{"compound": "Ge5C", "space_group": "P3m1", "system": "(11-20) surface, 7.5 Å film", "method": "rSCAN", "remark": "doubtful: it includes the strain energy of another functional's geometry", "surface energy [J/m2]": 0.8}
{"compound": "Si6Ge3CSn2", "space_group": "#1", "system": "neutral missing Ge atom (V_Ge) (next to 1 C), 36-atom simulation cell", "method": "PBEsol", "remark": "doubtful: the result may have an error that comes from the set-up or the analysis", "mean outward shift of the defect site's first shell of neighbours [Å]": 0.432}